DFT results

| crystal | theory | length of the breaking C-H bond in the transition state [angstrom] | abs(ν_imag) at the TS, rigid slab [cm-1] | net charge on the adsorbate at the saddle point (Bader partitioning) [e] | ZPE difference between transition state and initial state [eV] |
|---|---|---|---|---|---|
| *CH4 → *CH3 + *H over Ru(10-15) | rev-vdW-DF2 | 1.51 | 874 | -0.13 | -0.14 |